First-principles data

crystal  theory  remark  result  experimental value
cubic sodium bromide (110) on top of orthorhombic scandium(III) telluride (001)  r2SCAN+rVV10 with HSE06 band edges  -  valence band offset Ev(film) − Ev(substrate) -3.56 eV; conduction band offset Ec(film) − Ec(substrate) 1.45 eV  -
hexagonal titanium(101̄0) deposited on trigonal BaMg₂Sb₂(101̄1)  r2SCAN+rVV10  -  shortest interfacial contact distance 2.78 Å; interfacial dipole shift 1.20 eV  -
indium arsenide/gallium antimonide interface grown on GaSb(110)  HSE06 with spin–orbit coupling  -  conduction band offset Ec(second layer) − Ec(first layer) 0.931 eV; valence band offset Ev(first layer) − Ev(second layer) -0.591 eV; calculated band gap Eg of the first layer 0.253 eV; calculated band gap Eg of the second layer 0.593 eV  the interface of GaSb with InAs: valence band offset = 0.51 eV (GaSb's edge is the higher, (001) face); the interface of InAs with GaSb: conduction band offset = 0.88 eV (GaSb's edge is the higher, 300 K)
CsCl-type VTc(110) on cubic zinc gallate (110)  r2SCAN+rVV10 with HSE06 band edges  this method failed a lab check: a barrier's change between two metals on one substrate  n-type SBH 1.13 eV; p-type SBH 3.29 eV  -
Cmce Ga(100) on Fm-3m Li2O(111)  r2SCAN+rVV10  -  shortest interfacial contact distance 2.05 Å; interfacial dipole shift 2.21 eV  -
single-layer gallium(II) sulfide/titanium nitride (110)  r2SCAN+rVV10 with HSE06 band edges  the sheet didn't stay whole; this method failed a lab check: a barrier's change between two contacts, against spectra  n-type SBH 0.979 eV; p-type SBH 2.29 eV  -
B1 magnesium oxide (100) deposited on hexagonal cadmium selenide (101̄0)  r2SCAN+rVV10  -  interfacial work of separation 0.353 J/m^2; shortest interfacial contact distance 2.33 Å; interfacial dipole shift -1.14 eV  -
In0.1875Ga0.8125As0.0625Sb0.9375/In0.1875Al0.8125As0.125Sb0.875 on GaSb(001)  HSE06 with spin–orbit coupling  -  conduction band offset Ec(second layer) − Ec(first layer) 0.622 eV; valence band offset Ev(first layer) − Ev(second layer) 0.406 eV; calculated band gap Eg of the first layer 0.380 eV; calculated band gap Eg of the second layer 1.41 eV  -
P21/m V2O5(001) on Fm-3m SrF2(111)  r2SCAN+rVV10 with HSE06 band edges  -  valence band offset Ev(film) − Ev(substrate) -0.626 eV; conduction band offset Ec(film) − Ec(substrate) -6.86 eV  -
cubic barium fluoride (110) deposited on rhombohedral boron subarsenide (101̄1)  r2SCAN+rVV10  -  interfacial work of separation 0.217 J/m^2; shortest interfacial contact distance 3.24 Å; interfacial dipole shift -0.460 eV  -
β-In0.5Ga1.5O3/β-Al0.25Ga1.75O3 on β-In0.25Ga1.75O3(010)  a dielectric-dependent hybrid with spin–orbit coupling  this method failed a lab check: barrier for holes  valence band offset Ev(first layer) − Ev(second layer) -0.0315 eV  -
hexagonal zinc oxide (0001)A on top of hexagonal InGaO₃(0001)  r2SCAN+rVV10 with HSE06 band edges  -  valence band offset Ev(film) − Ev(substrate) 0.672 eV; conduction band offset Ec(film) − Ec(substrate) -0.104 eV  -